Crystal  Case  Theory  Remark  Water coverage [H2O per nm²]
the (111) surface of monoclinic (P21/c) ZrO2  with water at a chemical potential of -1.0 eV from a free molecule's energy at 0 K, lowest termination found  r²SCAN+rVV10  not checked against measurements  6.1